Computed values

formula & system & functional & remark & result \\
\hline
SiO$_{2}$(101) (α-cristobalite, single SiOH: 4.9 nm⁻²) & surface O atom (bonded to Si, and to Fe of the adsorbate; 0.3 Å below the adsorbate-free surface's top heavy atom) beside the adsorbed product of the step O-Fe(C5H5)* + H2O → O-Fe(OH)* + CpH (earlier: FeCp2 binds at O-H and loses Cp as CpH), coverage 0.61 per nm² & HSE06 ΔSCF on r2SCAN+rVV10 geometries & its lab check passed, but had no case like this; the product may have lower forms; less sure, as electrons probably drifted into a level that the hole pulls down & O 1s core-level binding energy (CLBE, from the surface's pre-adsorption vacuum level, aligned to one measured peak) 536.24 eV; binding energy offset of the oxygen 1s photoemission peak from the substrate's own peak -1.71 eV \\
bare m-HfO$_{2}$(001) surface & surface O atom (bonded to 2 Hf, and to Al of the adsorbate; 0.1 Å above the adsorbate-free surface's top heavy atom; O-Hf 1.98 to 2.39 Å, O-adsorbate Al 1.79 Å) beside reacted AlEt3 (split into C4H10Al (on Hf and O) and C2H5 (on Hf)), coverage 0.95 per nm² & HSE06 ΔSCF on r2SCAN+rVV10 geometries & its lab check passed, but had no case like this; the surface is metastable, as it has a lower form; other products may be lower & O 1s core-level binding energy (CLBE, from the surface's pre-adsorption vacuum level, aligned to one measured peak) 535.52 eV; binding energy offset of the oxygen 1s photoemission peak from the substrate's own peak -0.53 eV \\
a-Al$_{2}$O$_{3}$ functionalized with OH at 7.2 groups/nm² & surface O atom (bonded to 2 Al; accepting an H bond from N; 2.4 Å below the adsorbate-free surface's top heavy atom) beside reacted Mo(NtBu)2(NMe2)2 (turned into C12H31MoN4 (with H from the slab, on O)), coverage 0.45 per nm² & r2SCAN ΔSCF on r2SCAN+rVV10 geometries & its lab check passed, but had no case like this; one small patch, and a learned potential made the glass; the surface is metastable, as it has a lower form; other products may be lower & O 1s core-level binding energy (CLBE, from the surface's pre-adsorption vacuum level, aligned to one measured peak) 535.35 eV; binding energy offset of the oxygen 1s photoemission peak from the substrate's own peak -0.68 eV; initial-state O 1s chemical shift referenced to the substrate signal -0.46 eV; final-state contribution to the O 1s core-level shift relative to the substrate peak -0.22 eV \\
fluorinated ZnO(10$\bar{1}$0) (wurtzite) with F at 11.9 per nm² & surface O atom (bonded to 4 Zn; 1.6 Å below the adsorbate-free surface's top heavy atom) beside intact adsorbed EtSH, coverage 0.75 per nm² & r2SCAN ΔSCF on r2SCAN+rVV10 geometries & its lab check passed, but had no case like this; the surface is metastable, as it has a lower form; a bond of the surface opens & O 1s core-level binding energy (CLBE, from the surface's pre-adsorption vacuum level, aligned to one measured peak) 537.25 eV; binding energy offset of the oxygen 1s photoemission peak from the substrate's own peak 0.08 eV; initial-state O 1s chemical shift referenced to the substrate signal -0.13 eV; final-state contribution to the O 1s core-level shift relative to the substrate peak 0.21 eV \\
hydroxylated monoclinic ZrO2(-111), with 4.5 bridging OH per nm² & surface O atom (bonded to H and Zr, and to Zn of the adsorbate; 0.4 Å above the adsorbate-free surface's top heavy atom) beside intact adsorbed ZnEt2, coverage 0.75 per nm² & PBEsol ΔSCF on r2SCAN+rVV10 geometries & its lab check passed, but had no case like this; a bond of the surface opens & O 1s core-level binding energy (CLBE, from the surface's pre-adsorption vacuum level, aligned to one measured peak) 535.96 eV; binding energy offset of the oxygen 1s photoemission peak from the substrate's own peak 1.13 eV \\
OH-terminated anatase TiO$_{2}$(001) (4.7 terminal OH nm⁻²) & O atom (in C4H8O; bonded to C, and to Ti of the surface; accepting an H bond from O) of reacted butanal (turned into C4H9O2 (with OH from the slab, on Ti)), coverage 0.78 per nm² & PBEsol ΔSCF on r2SCAN+rVV10 geometries & the real surface's full reconstruction is left out; other products may be lower & O 1s core-level binding energy (CLBE, from the surface's pre-adsorption vacuum level, aligned to one measured peak) 536.91 eV; binding energy offset of the oxygen 1s photoemission peak from the substrate's own peak 1.22 eV \\
a-InGaZnO$_{4}$ functionalized with OH at 6.9 groups/nm² & surface O atom (bonded to Ga, and to Si of the adsorbate; 0.4 Å above the adsorbate-free surface's top heavy atom) beside the adsorbed product of the step O-SiHCl2* + H2O → O-SiHCl(OH)* + HCl (earlier: SiHCl3 binds at O-H and loses Cl as HCl), coverage 0.86 per nm² & PBEsol ΔSCF on r2SCAN+rVV10 geometries & its lab check passed, but had no case like this; one small patch, and a learned potential made the glass; the surface is metastable, as it has a lower form; the product may have lower forms & O 1s core-level binding energy (CLBE, from the surface's pre-adsorption vacuum level, aligned to one measured peak) 536.12 eV; binding energy offset of the oxygen 1s photoemission peak from the substrate's own peak 1.48 eV \\
hydroxylated β-Ga$_{2}$O$_{3}$(010) at a terminal OH coverage of 5.8 nm⁻² and a bridging OH coverage of 5.8 nm⁻² & surface O atom (bonded to H and Ga, and to Ti of the adsorbate; accepting an H bond from O, donating an H bond to O; 0.6 Å below the adsorbate-free surface's top heavy atom) beside the adsorbed product of the step O-H* + Ti(NMe2)4 → O-Ti(NMe2)3* + HNMe2, coverage 0.73 per nm² & r2SCAN ΔSCF on r2SCAN+rVV10 geometries & its lab check passed, but had no case like this; the product may have lower forms & O 1s core-level binding energy (CLBE, from the surface's pre-adsorption vacuum level, aligned to one measured peak) 536.41 eV; binding energy offset of the oxygen 1s photoemission peak from the substrate's own peak 0.67 eV; initial-state O 1s chemical shift referenced to the substrate signal 0.07 eV; final-state contribution to the O 1s core-level shift relative to the substrate peak 0.60 eV \\
Pt(111) (clean surface) & O atom (in O2; bonded to O, and to Pt of the surface) of reacted O3 (split into O2 (on Pt) and O (on Pt)), coverage 0.94 per nm² & RPBE ΔSCF on r2SCAN+rVV10 geometries & other products may be lower & E$_{B}$(O 1s) (E$_{F}$ = 0, calibrated to one experimental line) 530.66 eV \\